DFT results

V₄CoS₈ (space group P6₃/mmc, hexagonal) / DFT-r2SCAN / cobalt 3d occupation number per atom 7.5 / Co 3d-band center vs. EF (occupied states) -2.72 eV / vanadium 3d occupation number per atom 3.9 / V 3d-band center vs. EF (occupied states) -2.54 eV / sulfur 3p occupation number per atom 4.5 / S 3p-band center vs. EF (occupied states) -3.85 eV
Y₄Ba₃Te₈ (space group C2/m, monoclinic) / r²SCAN+rVV10 / barium 5p occupation number per atom 6.0 / Ba 5p-band center vs. EF (occupied states) -14.23 eV / yttrium 4d occupation number per atom 1.9 / tellurium 5s occupation number per atom 1.8 / Te 5s-band center vs. EF (occupied states) -11.79 eV / tellurium 5p occupation number per atom 4.9
Ba3CaBi2O9 (space group P-3m1) / DFT-r2SCAN / oxygen 2p occupation number per atom 5.2 / occupied O 2p band centre relative to the VBM -1.45 eV
Ca2Ag4InSn3 (space group P-4m2) / DFT-r2SCAN / tin 5s occupation number per atom 1.6 / Sn 5s-band center vs. EF (occupied states) -7.45 eV / tin 5p occupation number per atom 3.4 / Sn 5p-band center vs. EF (occupied states) -2.45 eV